First-principles data

r2SCAN predicts that Mg2PbO4 in #160 has a density of 6.32 g/cm³, an energy above competing phases of 31 meV/atom and a cohesive energy of 4.61 eV/atom.
r2SCAN gives PtNi2Fe4 in #10 an energy of formation of -0.14 eV/atom.
r2SCAN gives the (110) surface of VAu4 in I4/m a work function of 4.91 eV.
r2SCAN gives Sc7N in #194 (remark: the magnetic order is undecided) a largest atomic moment of 0.44 μB, a magnetisation of 0.21 T, a size of the spin polarisation at Fermi level of 2 % and a lead of parallel spins over the best other order of 0.0 meV per magnetic atom.